DFT results

Ge2SbTe4 [P-1, #2]; OFR2; density of states within about 0.4 eV of the Fermi level: 0.353 states/eV per atom